DFT results

| Compound | Symmetry | Case | Method | Remark | Isotropic ²⁷Al hyperfine coupling a [MHz] | Axial ²⁷Al hyperfine coupling b (A∥ = a + 2b) [MHz] |
|---|---|---|---|---|---|---|
| α-Al₂O₃ | - | C_O–Ge_Al, charge 0, spin 1/2, about C1 symmetry, nucleus: Al with 5 O at 1.85 to 2.03 Å and 1 C at 2.00 Å, 2.0 Å from the atom with the most spin | DD-PBE0 on HSE06 geometries | the isotropic part lacks core polarization | 27.3 | 4.88 |
| wurtzite AlN | P63mc | O on N's site next to Ti on Al's site, charge -1, spin 3/2, about C1 symmetry, nucleus: Al with 3 N at 1.90 to 1.95 Å and 1 O at 1.91 Å, 2.85 Å from the atom with the most spin | HSE06 | the isotropic part lacks core polarization | 42.8 | 5.68 |